## tetragonal TaNi(001) slab [P4/nmm], 5.8 Å slab
DFT (r2SCAN) results
work function: 4.6 eV

## CsCl-type IrAl, Ga-for-Ir substitution (Ga_Ir), 1-in-16 replacement
AM05 results
density of states within about 0.4 eV of the Fermi level: 0.326 states/eV per atom

## monoclinic Ni8Cu3 [C2/m]
DFT (PBEsol) results
longitudinal speed of sound in a polycrystal: 5.941 km/s
transverse speed of sound in a polycrystal: 3.087 km/s
elastic Debye temperature: 468.2 K

## D022 NbAl3 [I4/mmm], Sn substituting for Al (site 2 of 2), 1 in 27
MS-B86bl results
remark: doubtful: it includes the strain energy of another functional's geometry
substitution energy: 0.8 eV

## rhombohedral Zr2Mo2C3 [R3m], neutral interstitial Zr (Zr_i), cell size N_atoms = 28
r²SCAN+D3(BJ)-ATM results
density of states within about 0.4 eV of the Fermi level: 0.388 states/eV per atom

## orthorhombic Y2Cd2AlGa [Amm2]
DFT (PBEsol) results
density of states within about 0.4 eV of the Fermi level: 0.592 states/eV per atom
energy of mixing from YCdAl and YCdGa in the P63/mmc structure: 1.947 meV/atom

## KMnF4 [P21/c], neutral O interstitial, 24-atom cell
r²SCAN+rVV10 results
net spin moment of the cell: 16 μB
largest spin moment on one atom: 3.417 μB

## triclinic Ba2PN3(001) slab [P-1], 12.5 Å slab
DFT (LDA) results
calculated smallest direct gap: 1.708 eV

## Mg3YSc3 [P63/m], (0001) surface, 10.5 Å film
r²SCAN+D3(BJ)-ATM results
surface energy: 1.2 J/m2

## tetragonal MoCu(110) slab [P4/mmm], 9.1 Å slab
MS1 results
surface energy: 2.6 J/m2

## Cs2BaCd2S4 [C2/m]
hybrid DFT (HSE06) results
calculated band gap: 2.7 eV

## tetragonal Nb2Sn [I4/mmm]
DFT (r2SCAN) results
lattice constant a: 3.551 Å
lattice constant c: 9.109 Å
density: 8.807 g/cm³
mean distance to the nearest neighbour: 2.903 Å
shortest distance between two atoms: 2.870 Å

## orthorhombic Mn2Co3Si [Cmmm]
HISS results
density of states within about 0.4 eV of the Fermi level: 0.382 states/eV per atom
spin polarisation near the Fermi level: -36.40 %
largest spin moment on one atom: 3.750 μB

## trigonal Pb2CdSeTe2 [P-3m1], Sb-for-Te substitution (Sb_Te), 1-in-8 replacement
DFT (r2SCAN) results
lattice constant a: 4.431 Å
lattice constant c: 10.77 Å
mean distance from the doped site to its 6 nearest neighbours: 3.082 Å
change in volume per atom: -0.615 %

## tetragonal LaRuNiAs2 [P4/nmm]
hybrid DFT (HSE06) results
density of states within about 0.2 eV of the Fermi level: 0.484 states/eV per atom

## orthorhombic Co2WGe2 [Fmmm]
DFT (r2SCAN) results
bulk modulus: 213 GPa

## Mo4SeS2Te5 [Cm]
r²SCAN+rVV10 results
hole mass (harmonic mean over directions): 1.497 m_e
energy of mixing from Mo4S3Te5 and Mo4Se3Te5 in the Cm structure: -4.397 meV/atom

## tetragonal cerium disulfide(100) slab [P4/nmm], 4.0 Å slab
BEEF-vdW results
ionization energy: 7.0 eV

## La2Ni3Si2 [C2/m], (110) surface, 10.4 Å film
r²SCAN+rVV10 results
surface energy: 1.5 J/m2

## trigonal B3P2As [P3m1]
DFT (r2SCAN) results
formation energy: -0.3 eV/atom

## Nb5VIrAu [Pmm2]
PET-OMat-S (machine-learned potential) results
transverse speed of sound in a polycrystal: 2.635 km/s
elastic Debye temperature: 341.1 K

## tetragonal Ta3TiC4(100) slab [I4/mmm], 8.8 Å slab
DFT (PBEsol) results
work function: 3.6 eV

## tetragonal Ti2V2GeSi [P4mm], Zr-for-vanadium substitution (Zr_V), 1-in-8 replacement
r²SCAN+SOC results
remark: doubtful: it includes the strain energy of another functional's geometry
substitution energy: 1.0 eV

## hexagonal Ti2InN(10-10) slab [P6_3/mmc], 10.6 Å slab
SevenNet-l3i5 (machine-learned potential) results
surface energy: 1.4 J/m2